Relaxed structures from a DFT study of these cases:
- P on Si's site with added H near the interface of SiO2 on Si(001)
- P on Si's site near the interface of SiO2 on Si(001)

They can include metastable forms and reference structures, such as a clean host or a free molecule. Learned potentials proposed many of the starting structures, and made any amorphous part.

A periodic cell (H7O86PSi165, charge +2), relaxed in r2SCAN:
259
Lattice="12.1738 0 0 0 12.1738 0 -0.3008 0.1299 29.8115" pbc="T T T"
O 5.973 6.079 0.102
Si 9.363 11.263 0.092
O 3.815 1.396 0.217
Si 2.465 8.963 0.384
Si 2.261 0.938 0.519
O 10.411 10.089 0.456
Si 4.484 5.558 0.624
Si 11.731 7.688 0.613
Si 7.113 10.584 0.607
Si 5.293 1.934 0.688
Si 11.909 3.922 0.711
Si 7.464 6.629 0.65
Si 9.561 3.288 0.873
O 9.89 0.292 1.03
Si 2.323 10.998 1.664
Si 3.518 7.35 1.805
Si 6.113 0.09 1.917
Si 1.117 2.451 1.932
Si 7.199 8.606 1.909
Si 10.905 9.446 1.9
Si 8.414 4.974 2.015
Si 12.107 5.88 1.968
Si 4.822 3.747 2.065
Si 9.663 1.404 2.207
Si 0.511 10.444 3.137
Si 4.166 11.576 3.136
Si 1.769 6.651 3.243
Si 5.319 8.032 3.214
Si 2.916 3.151 3.304
Si 9.034 9.123 3.306
Si 7.804 0.703 3.424
Si 11.587 1.798 3.432
Si 6.648 4.294 3.397
Si 10.247 5.571 3.361
Si 1.139 8.577 4.507
Si 3.539 1.236 4.56
Si 5.968 6.192 4.607
Si 4.747 9.817 4.614
Si 10.875 3.696 4.668
Si 2.364 4.929 4.713
Si 9.645 7.367 4.723
Si 8.441 10.982 4.668
Si -0.046 12.129 4.71
Si 7.199 2.491 4.781
Si 1.769 0.622 6.021
Si 5.329 1.843 6.015
Si 0.508 4.314 6.027
Si 4.198 5.54 6.032
Si 7.773 6.794 6.006
Si 11.51 8.038 5.961
Si 2.927 9.171 5.963
Si 6.585 10.388 5.996
Si 10.268 11.592 6.041
Si 9.074 3.087 6.056
Si 8.35 4.919 7.342
Si -0.035 6.197 7.324
Si 9.65 1.258 7.412
Si 1.152 2.487 7.379
Si 4.776 3.684 7.373
Si 3.56 7.363 7.37
Si 7.18 8.579 7.4
Si 10.88 9.786 7.41
Si 2.361 10.978 7.379
Si 5.975 12.203 7.373
Si 10.115 5.935 8.444
Si 7.814 0.63 8.731
Si 2.974 3.069 8.746
Si 9.024 9.187 8.739
Si 11.529 1.774 8.752
Si 6.585 4.287 8.768
Si 1.749 6.739 8.756
Si 5.375 7.944 8.768
Si 0.541 10.383 8.751
Si 4.175 11.571 8.751
H 10.706 4.566 9.505
Si 3.584 1.241 10.102
Si 7.247 2.459 10.097
Si 2.36 4.884 10.096
Si 5.956 6.097 10.137
Si 1.131 8.553 10.105
Si 4.783 9.766 10.125
Si 8.429 11.008 10.121
Si 9.6 7.374 10.175
Si -0.047 12.178 10.164
P 11.007 3.392 10.345
Si 1.782 0.638 11.507
Si 5.413 1.844 11.464
Si 9.043 3.04 11.542
Si 4.147 5.483 11.54
Si 7.782 6.669 11.518
Si 11.492 7.919 11.464
Si 2.955 9.128 11.46
Si 6.608 10.385 11.476
Si 10.265 11.594 11.477
Si 0.639 4.232 11.566
Si -0.058 6.086 12.829
Si 7.185 8.542 12.812
Si 10.835 9.741 12.8
Si 2.345 10.939 12.8
Si 6.003 12.213 12.844
Si 9.704 1.24 12.879
Si 4.811 3.629 12.865
Si 8.465 4.875 12.937
Si 3.53 7.338 12.872
Si 1.221 2.42 12.961
Si 8.989 9.179 14.146
Si 0.506 10.307 14.116
Si 7.824 0.729 14.193
Si 10.358 5.496 14.228
Si 5.373 7.964 14.189
Si 4.153 11.538 14.158
Si 11.508 1.883 14.264
Si 3.081 2.992 14.333
Si 6.587 4.209 14.293
Si 1.74 6.672 14.264
Si 5.986 6.15 15.509
Si 9.722 7.39 15.467
Si 8.376 11.048 15.464
Si -0.093 12.129 15.458
Si 2.514 4.876 15.627
Si 1.05 8.522 15.578
Si 4.785 9.768 15.578
Si 3.608 1.076 15.665
Si 10.93 3.699 15.675
Si 7.155 2.377 15.774
Si 7.946 6.577 16.683
Si 1.786 0.085 16.845
Si 2.837 9.326 16.84
Si 6.449 10.916 16.813
Si 10.281 11.424 16.759
Si 8.891 3.536 16.922
Si 11.256 8.445 16.921
Si 5.551 1.037 17.037
Si 0.694 4.314 16.96
Si 4.318 5.553 17.041
O 8.286 5.044 17.14
O 10.736 9.94 17.276
O 2.322 10.793 17.336
O 0.424 5.779 17.611
H 4.804 4.311 17.713
H 10.032 0.14 17.922
O 7.856 7.614 17.932
O 1.275 0.751 18.232
O 1.04 3.331 18.209
O 3.067 8.389 18.17
O 6.907 10.148 18.195
O 11.353 7.825 18.421
O 9.234 3.082 18.451
Si 4.152 7.283 18.684
Si 7.039 8.664 18.847
Si 11.725 6.324 18.865
O 10.389 5.436 18.966
O 5.541 8.071 18.961
Si 1.593 2.084 19.08
Si 4.614 1.348 19.239
O 3.206 2.195 19.241
Si 9.683 4.136 19.619
O 4.33 12.017 19.805
O 5.629 2.145 20.211
O 0.429 6.303 20.194
O 3.723 6.702 20.152
O 7.84 8.799 20.232
O 8.413 4.647 20.441
O 0.803 1.972 20.481
O 10.785 3.411 20.509
H 2.137 11.007 20.593
O 6.074 5.712 20.802
O 10.6 0.867 21.14
O 8.011 1.472 21.064
H 2.423 7.948 21.119
O 8.721 11.143 21.116
Si 3.467 11.384 21.062
Si 11.547 2.188 21.211
Si 4.715 6.347 21.415
Si 6.571 2.031 21.528
Si 7.281 4.928 21.538
Si 9.115 0.438 21.645
Si 8.132 9.701 21.551
Si 0.548 6.925 21.683
O 4.218 10.09 21.672
O 1.724 8.025 21.776
O 6.752 3.518 22.137
O 11.326 7.636 22.061
O 3.364 0.353 22.205
O 5.079 7.7 22.204
O 4.009 5.24 22.347
O 6.73 9.828 22.331
O 9.213 9.041 22.53
O 5.879 1.071 22.643
Si 5.243 9.26 22.595
O 11.78 2.643 22.742
O 0.788 5.656 22.655
O 7.788 5.855 22.765
Si 4.352 1.134 23.214
O 3.913 2.682 23.174
O 9.977 4.577 23.202
Si 10.407 8.236 23.232
O 9.019 0.534 23.258
Si 3.88 4.224 23.602
Si 10.998 3.511 23.866
Si 8.965 5.658 23.861
O 9.749 7.042 24.118
Si 1.079 5.293 24.194
O 11.306 9.148 24.229
O 4.978 9.432 24.191
O 2.459 4.486 24.313
O 11.284 0.234 24.462
Si 9.835 0.936 24.585
O 4.254 0.449 24.685
O 5.048 4.504 24.697
O 10.082 2.523 24.754
O -0.094 4.317 24.756
O 1.141 6.659 25.04
O 1.696 12.004 24.955
O 4.809 7.051 25.13
O 8.387 5.113 25.26
Si 5.436 8.507 25.445
O 7.064 8.494 25.593
Si 0.217 12.163 25.598
Si 11.186 9.386 25.836
Si 3.085 12.282 25.753
O 9.036 0.451 25.881
Si 4.949 5.623 25.864
O 9.59 9.44 26.092
O -0.238 10.758 26.304
Si 1.115 7.381 26.48
O 2.26 8.526 26.502
O 0.307 1.328 26.554
O 11.863 8.142 26.647
Si 8.074 9.267 26.604
O 2.909 1.403 26.725
Si 7.748 5.072 26.732
O 3.306 11.014 26.729
O 3.679 5.268 26.78
O 6.283 5.748 26.76
O 7.448 10.747 26.824
O 4.821 8.979 26.875
O 7.459 3.549 27.175
Si 3.326 9.486 27.24
Si 8.261 12.099 27.169
Si 1.552 1.94 27.435
O 1.742 3.559 27.61
O 1.381 6.22 27.605
O 7.246 1.028 27.759
Si 2.47 5.015 27.806
O 8.736 5.862 27.759
O 8.173 8.471 28.011
Si 7.277 2.514 28.387
O 9.319 11.758 28.35
Si 8.741 7.151 28.766
O 3.027 9.393 28.839
O 1.265 1.229 28.873
H -0.159 4.295 29.118
O 5.891 2.628 29.242
H 6.01 10.5 29.186
O 8.554 2.784 29.343
O 3.148 5.149 29.282
O 10.266 7.418 29.319
O 0.667 8.471 29.808

A periodic cell (H7O86PSi165, charge +2), relaxed in r2SCAN:
259
Lattice="12.1738 0 0 0 12.1738 0 -0.3008 0.1299 29.8115" pbc="T T T"
O 0.965 8.328 0.002
O 5.965 6.07 0.099
Si 9.35 11.236 0.084
O 3.812 1.379 0.217
Si 2.462 8.952 0.388
Si 2.259 0.922 0.522
O 10.41 10.081 0.476
Si 4.477 5.548 0.622
Si 7.456 6.618 0.649
Si 11.725 7.676 0.614
Si 7.103 10.557 0.606
Si 5.292 1.918 0.685
Si 11.904 3.904 0.714
Si 9.555 3.278 0.875
O 9.853 0.291 0.997
Si 2.318 10.98 1.671
Si 3.519 7.34 1.811
Si 6.109 0.071 1.911
Si 1.113 2.432 1.933
Si 7.193 8.587 1.917
Si 10.901 9.426 1.914
Si 8.405 4.963 2.014
Si 12.099 5.864 1.964
Si 4.819 3.734 2.058
Si 9.648 1.382 2.195
Si 4.165 11.561 3.137
Si 1.762 6.638 3.236
Si 5.321 8.007 3.233
Si 0.51 10.416 3.156
Si 2.917 3.136 3.301
Si 9.025 9.103 3.316
Si 7.796 0.68 3.422
Si 11.575 1.755 3.414
Si 6.64 4.281 3.397
Si 10.24 5.552 3.359
Si 1.134 8.542 4.525
Si 3.535 1.222 4.558
Si 10.838 3.648 4.637
Si 5.989 6.173 4.633
Si 4.752 9.806 4.617
Si 2.367 4.925 4.7
Si 9.625 7.338 4.731
Si 8.437 10.966 4.672
Si 12.122 12.106 4.719
Si 7.187 2.472 4.771
Si 1.767 0.614 6.021
Si 5.322 1.825 6.013
Si 0.507 4.239 5.964
Si 4.2 5.516 6.033
Si 11.489 8.021 5.978
Si 2.924 9.177 5.963
Si 6.59 10.368 6.009
Si 9.048 3.058 6.059
Si 7.795 6.734 6.062
Si 10.264 11.562 6.05
Si 11.81 6.025 7.17
Si 3.635 7.385 7.343
Si 9.648 1.237 7.404
Si 1.131 2.468 7.384
Si 4.767 3.666 7.373
Si 8.372 4.864 7.403
Si 7.215 8.564 7.407
Si 10.873 9.766 7.435
Si 2.364 10.98 7.384
Si 5.981 12.192 7.376
H 0.848 6.194 8.171
Si 7.816 0.62 8.738
Si 2.96 3.078 8.739
Si 0.531 10.427 8.749
Si 11.48 1.86 8.756
Si 6.566 4.259 8.771
Si 10.181 5.483 8.781
Si 5.419 7.952 8.789
Si 9.045 9.134 8.776
Si 4.176 11.579 8.755
Si 2.051 6.851 8.972
Si 3.576 1.253 10.102
Si 7.245 2.452 10.107
P 10.896 3.687 10.114
Si 5.981 6.088 10.147
Si 4.792 9.777 10.131
Si 8.438 10.987 10.115
Si -0.073 0.069 10.151
Si 2.417 4.865 10.171
Si 9.631 7.303 10.166
Si 1.113 8.626 10.154
Si 1.765 0.663 11.496
Si 5.41 1.849 11.467
Si 9.071 3.1 11.481
Si 0.555 4.288 11.49
Si 7.804 6.679 11.532
Si 11.474 7.925 11.484
Si 2.974 9.157 11.485
Si 6.615 10.397 11.482
Si 10.258 11.619 11.47
Si 4.199 5.487 11.588
Si 9.705 1.293 12.836
Si -0.049 6.108 12.836
Si 7.186 8.553 12.813
Si 10.83 9.769 12.793
Si 2.341 10.975 12.806
Si 6.002 12.225 12.847
Si 1.179 2.472 12.904
Si 4.83 3.623 12.891
Si 8.462 4.877 12.934
Si 3.537 7.352 12.889
Si 8.989 9.199 14.144
Si 0.502 10.323 14.111
Si 7.834 0.764 14.171
Si 11.501 1.906 14.241
Si 10.356 5.512 14.223
Si 5.38 7.98 14.2
Si 4.152 11.559 14.162
Si 3.051 3.016 14.306
Si 6.601 4.216 14.31
Si 1.742 6.685 14.273
Si 8.377 11.079 15.448
Si -0.096 12.153 15.44
Si 5.988 6.16 15.515
Si 9.722 7.407 15.463
Si 2.514 4.888 15.629
Si 1.049 8.541 15.576
Si 4.781 9.787 15.579
Si 3.593 1.104 15.653
Si 10.932 3.714 15.666
Si 7.165 2.388 15.781
Si 7.95 6.591 16.685
Si 10.281 11.447 16.747
Si 1.777 0.105 16.834
Si 2.833 9.348 16.84
Si 6.449 10.938 16.801
Si 8.901 3.55 16.924
Si 11.254 8.465 16.916
Si 5.542 1.057 17.027
Si 0.691 4.33 16.959
Si 4.317 5.566 17.044
O 8.297 5.06 17.144
O 10.736 9.963 17.264
O 2.315 10.816 17.331
O 0.413 5.797 17.604
H 4.802 4.33 17.728
H 10.036 0.162 17.911
O 7.857 7.628 17.933
O 1.259 0.773 18.219
O 1.038 3.355 18.215
O 3.06 8.408 18.17
O 6.913 10.165 18.18
O 11.352 7.847 18.418
O 9.252 3.099 18.451
Si 4.147 7.302 18.68
Si 7.036 8.684 18.839
Si 11.725 6.346 18.863
O 5.536 8.093 18.949
O 10.389 5.461 18.983
Si 1.585 2.098 19.076
Si 4.607 1.354 19.233
O 3.198 2.198 19.239
Si 9.688 4.152 19.624
O 4.329 12.021 19.801
O 3.723 6.718 20.149
O 5.622 2.149 20.206
O 0.443 6.328 20.185
O 7.828 8.818 20.229
O 8.409 4.65 20.44
O 0.798 1.98 20.478
O 10.786 3.429 20.519
H 2.138 11.005 20.584
O 6.071 5.72 20.798
O 10.593 0.879 21.135
O 8.003 1.476 21.062
H 2.421 7.971 21.131
O 8.72 11.15 21.125
Si 3.466 11.386 21.057
Si 11.544 2.198 21.212
Si 4.713 6.354 21.41
Si 6.562 2.035 21.524
Si 7.275 4.932 21.535
Si 9.11 0.448 21.645
Si 8.127 9.708 21.553
Si 0.549 6.934 21.681
O 4.217 10.094 21.673
O 1.726 8.031 21.794
O 6.742 3.523 22.132
O 11.323 7.637 22.054
O 3.357 0.354 22.2
O 5.078 7.703 22.205
O 4.005 5.243 22.338
O 6.728 9.834 22.34
O 9.207 9.037 22.526
O 5.871 1.074 22.64
O 0.783 5.659 22.647
Si 5.241 9.264 22.598
O 11.777 2.641 22.747
O 7.782 5.854 22.765
Si 4.344 1.135 23.21
O 3.904 2.683 23.167
O 9.968 4.569 23.204
Si 10.402 8.233 23.227
O 9.017 0.55 23.259
Si 3.875 4.226 23.593
Si 10.995 3.511 23.87
Si 8.959 5.654 23.86
O 9.747 7.037 24.113
Si 1.076 5.297 24.186
O 11.301 9.144 24.225
O 4.971 9.429 24.195
O 2.455 4.49 24.305
O 11.281 0.229 24.46
Si 9.836 0.938 24.587
O 4.246 0.449 24.681
O 5.043 4.502 24.689
O 10.089 2.522 24.767
O -0.097 4.324 24.754
O 1.142 6.664 25.031
O 1.691 11.995 24.957
O 4.795 7.045 25.133
O 8.381 5.112 25.26
Si 5.426 8.499 25.446
O 7.054 8.478 25.593
Si 0.212 12.154 25.598
Si 11.178 9.377 25.832
Si 3.081 12.276 25.752
O 9.037 0.443 25.881
Si 4.94 5.614 25.861
O 9.582 9.427 26.086
O -0.248 10.75 26.303
Si 1.11 7.376 26.476
O 2.252 8.523 26.508
O 0.302 1.317 26.558
O 11.855 8.134 26.643
Si 8.066 9.256 26.598
O 2.903 1.396 26.726
Si 7.74 5.064 26.73
O 3.306 11.009 26.729
O 3.673 5.25 26.778
O 6.274 5.738 26.758
O 7.437 10.737 26.809
O 4.816 8.97 26.878
O 7.451 3.538 27.169
Si 3.321 9.481 27.243
Si 8.259 12.082 27.163
Si 1.546 1.929 27.438
O 1.734 3.548 27.615
O 1.374 6.21 27.596
O 7.255 1.015 27.766
Si 2.462 5.005 27.803
O 8.726 5.853 27.76
O 8.167 8.465 28.009
O 9.314 11.712 28.34
Si 7.276 2.504 28.384
Si 8.733 7.144 28.765
O 3.022 9.389 28.842
O 1.262 1.214 28.876
H -0.164 4.274 29.121
O 5.89 2.612 29.24
H 5.998 10.463 29.188
O 8.552 2.788 29.337
O 3.138 5.146 29.28
O 10.258 7.412 29.32

A periodic cell (H7O86PSi165), relaxed in r2SCAN:
259
Lattice="12.1738 0 0 0 12.1738 0 -0.3008 0.1299 29.8115" pbc="T T T"
O 0.965 8.339 0.004
O 5.973 6.084 0.109
Si 9.362 11.261 0.112
O 3.811 1.395 0.216
Si 2.461 8.96 0.406
Si 2.26 0.932 0.544
O 10.417 10.1 0.485
Si 4.484 5.563 0.641
Si 11.727 7.689 0.636
Si 7.116 10.579 0.633
Si 5.29 1.931 0.7
Si 11.909 3.921 0.733
Si 7.462 6.631 0.676
Si 9.561 3.296 0.894
O 9.885 0.32 1.006
Si 2.32 10.991 1.688
Si 3.516 7.351 1.826
Si 6.111 0.091 1.929
Si 7.206 8.604 1.938
Si 10.907 9.443 1.93
Si 1.115 2.446 1.952
Si 8.414 4.977 2.036
Si 12.102 5.88 1.986
Si 4.82 3.746 2.072
Si 9.664 1.405 2.216
Si 5.323 8.024 3.24
Si 0.511 10.426 3.177
Si 4.167 11.576 3.154
Si 2.917 3.152 3.32
Si 1.763 6.654 3.264
Si 9.041 9.11 3.341
Si 7.808 0.697 3.431
Si 6.642 4.295 3.41
Si 10.247 5.567 3.388
Si 11.581 1.793 3.451
Si 3.534 1.236 4.576
Si 5.986 6.191 4.638
Si 1.119 8.554 4.558
Si 4.748 9.818 4.631
Si 10.873 3.69 4.695
Si 2.363 4.931 4.726
Si 8.443 10.98 4.684
Si 12.121 12.124 4.733
Si 7.205 2.488 4.782
Si 9.651 7.354 4.764
Si 1.762 0.632 6.042
Si 5.336 1.841 6.016
Si 0.516 4.319 6.048
Si 4.2 5.541 6.041
Si 11.511 7.974 6.041
Si 2.926 9.176 5.977
Si 6.59 10.379 6.016
Si 9.061 3.077 6.075
Si 7.792 6.752 6.053
Si 10.262 11.581 6.066
Si 9.674 1.259 7.426
Si 1.138 2.495 7.398
Si 4.776 3.68 7.37
Si 8.399 4.905 7.395
Si -0.074 6.13 7.417
Si 3.564 7.371 7.375
Si 7.198 8.568 7.413
Si 10.876 9.771 7.428
Si 2.349 10.982 7.393
Si 5.976 12.202 7.383
Si 7.818 0.636 8.733
Si 2.97 3.106 8.744
Si 10.214 5.544 8.741
Si 11.494 1.912 8.802
Si 6.586 4.28 8.755
Si 1.757 6.76 8.755
Si 5.383 7.947 8.773
Si 9.04 9.148 8.773
Si 0.518 10.423 8.771
Si 4.164 11.588 8.761
Si 3.547 1.263 10.102
Si 7.21 2.455 10.1
P 10.775 3.742 10.074
Si 2.422 4.947 10.093
Si 5.989 6.1 10.137
Si 1.114 8.572 10.106
Si 4.779 9.773 10.123
Si 8.431 10.999 10.107
Si -0.078 0.079 10.155
Si 9.637 7.321 10.159
H 0.879 2.734 10.338
Si 0.638 4.023 11.291
Si 1.752 0.66 11.517
Si 5.383 1.844 11.455
Si 9.027 3.114 11.454
Si 4.184 5.507 11.538
Si 7.811 6.687 11.513
Si 11.495 7.889 11.476
Si 2.951 9.13 11.453
Si 6.607 10.397 11.468
Si 10.258 11.61 11.465
Si -0.017 5.963 12.699
Si 9.712 1.307 12.81
Si 7.185 8.552 12.798
Si 10.841 9.746 12.772
Si 2.346 10.95 12.779
Si 6 12.225 12.835
Si 4.806 3.635 12.861
Si 8.455 4.881 12.923
Si 3.529 7.343 12.868
Si 1.229 2.457 12.968
Si 7.844 0.762 14.149
Si 8.997 9.19 14.125
Si 0.508 10.31 14.095
Si 4.152 11.545 14.147
Si 11.511 1.898 14.238
Si 10.39 5.504 14.16
Si 1.707 6.645 14.204
Si 5.373 7.977 14.178
Si 3.079 3.003 14.338
Si 6.586 4.218 14.279
Si 9.732 7.381 15.427
Si 8.382 11.072 15.426
Si -0.096 12.138 15.428
Si 5.989 6.16 15.494
Si 1.054 8.505 15.538
Si 10.928 3.716 15.641
Si 2.513 4.895 15.61
Si 4.787 9.778 15.569
Si 3.611 1.085 15.656
Si 7.165 2.39 15.754
Si 7.957 6.583 16.656
Si 10.286 11.422 16.728
Si 1.78 0.086 16.818
Si 2.829 9.327 16.812
Si 6.461 10.926 16.785
Si 8.901 3.552 16.896
Si 0.693 4.313 16.931
Si 11.26 8.444 16.881
Si 5.562 1.04 17.014
Si 4.317 5.571 17.022
O 8.294 5.058 17.149
O 10.728 9.935 17.251
O 2.301 10.789 17.316
O 0.42 5.767 17.613
H 4.801 4.343 17.723
H 10.039 0.127 17.902
O 7.861 7.618 17.916
O 1.278 0.739 18.225
O 1.042 3.326 18.189
O 3.07 8.409 18.164
O 6.925 10.159 18.176
O 9.245 3.096 18.435
O 11.36 7.834 18.395
Si 4.157 7.299 18.657
Si 11.724 6.337 18.847
Si 7.046 8.674 18.819
O 10.382 5.463 18.99
O 5.546 8.088 18.963
Si 1.592 2.08 19.053
Si 4.621 1.349 19.21
O 3.204 2.186 19.241
Si 9.68 4.145 19.602
O 4.345 12.021 19.808
O 3.727 6.72 20.137
O 5.624 2.146 20.207
O 0.428 6.323 20.183
O 7.842 8.808 20.216
O 8.409 4.637 20.443
O 0.798 1.977 20.462
O 10.774 3.418 20.507
H 2.144 11.013 20.581
O 6.077 5.722 20.8
O 10.597 0.873 21.143
O 8.007 1.477 21.076
H 2.418 7.954 21.095
O 8.721 11.148 21.122
Si 3.474 11.392 21.051
Si 11.546 2.196 21.194
Si 4.712 6.358 21.396
Si 6.56 2.035 21.521
Si 7.277 4.928 21.533
Si 8.129 9.7 21.536
Si 9.114 0.443 21.648
Si 0.549 6.934 21.67
O 4.216 10.099 21.678
O 1.738 8.019 21.775
O 6.738 3.522 22.135
O 11.333 7.651 22.06
O 3.358 0.354 22.205
O 5.073 7.702 22.206
O 4.006 5.244 22.327
O 6.731 9.825 22.325
O 9.207 9.038 22.521
O 5.872 1.077 22.644
O 0.777 5.664 22.647
Si 5.242 9.262 22.592
O 11.783 2.648 22.73
O 7.784 5.849 22.767
Si 4.344 1.138 23.21
O 3.905 2.687 23.171
O 9.974 4.576 23.204
Si 10.402 8.239 23.226
O 9.024 0.532 23.264
Si 3.879 4.234 23.585
Si 11.001 3.51 23.857
Si 8.961 5.656 23.863
O 9.749 7.041 24.11
Si 1.076 5.301 24.184
O 11.295 9.154 24.229
O 4.982 9.434 24.191
O 2.459 4.499 24.296
O 11.293 0.237 24.463
Si 9.842 0.934 24.589
O 4.248 0.455 24.684
O -0.091 4.319 24.747
O 5.046 4.514 24.681
O 10.09 2.522 24.75
O 1.139 6.666 25.031
O 1.695 12 24.962
O 4.799 7.056 25.13
O 8.39 5.117 25.267
Si 5.431 8.51 25.449
O 7.058 8.495 25.6
Si 0.219 12.162 25.607
Si 11.179 9.383 25.838
Si 3.086 12.282 25.759
O 9.055 0.447 25.891
Si 4.943 5.624 25.858
O 9.585 9.432 26.095
O -0.244 10.756 26.305
Si 1.116 7.379 26.479
O 2.258 8.527 26.501
O 0.312 1.324 26.564
O 11.861 8.139 26.64
Si 8.068 9.268 26.615
O 2.909 1.4 26.73
Si 7.747 5.08 26.742
O 6.279 5.752 26.749
O 3.308 11.01 26.727
O 3.674 5.256 26.768
O 7.448 10.754 26.812
O 4.816 8.978 26.877
O 7.453 3.557 27.182
Si 8.27 12.098 27.18
Si 3.321 9.484 27.253
Si 1.555 1.933 27.456
O 1.748 3.554 27.616
O 1.381 6.213 27.593
O 7.264 1.039 27.758
Si 2.474 5.012 27.813
O 8.728 5.879 27.761
O 8.165 8.477 28.019
Si 7.28 2.521 28.402
O 9.319 11.731 28.356
Si 8.734 7.159 28.79
O 3.016 9.391 28.844
O 1.268 1.217 28.885
H -0.162 4.29 29.136
O 5.887 2.618 29.241
H 6.029 10.489 29.201
O 8.556 2.804 29.348
O 3.158 5.162 29.277
O 10.263 7.433 29.325
